DFT results

hydroxylated anatase TiO2(001), with 4.7 terminal OH per nm², surface Ti atom (bonded to 5 O, and to Cl of the adsorbate; 1.6 Å below the adsorbate-free surface's top heavy atom; one of 3 alike) beside intact adsorbed ZrCl4, coverage 0.78 per nm²
functional: r2SCAN+rVV10
remark: the real surface's full reconstruction is left out
smallest bonded Ti–O distance: 1.88 Å
maximum Ti–O bond length: 1.98 Å
Ti–Cl(ads) bond length: 2.53 Å